Simulation summary

titanium substituted on a Si site at the CSL interface between C54-type TiSi2(001) and N-terminated TiN(111), one antisite atom per 1.38 nm², matched at 7:19 surface cells, rotated by 4.2°, TiN strained by -3.1% and -3.6%, with a the shortest axis and c the longest by r2SCAN meta-GGA (remark: not checked against measurements; an idealized interface, with no sites tried inside the TiN; the fracture surfaces are metastable; the host has moments that may be an artifact; the conductor would break within itself first) -> E_seg^FS, antisite from bulk TiSi2 to the TiSi2 fracture surface (negative = binding) -1.78 eV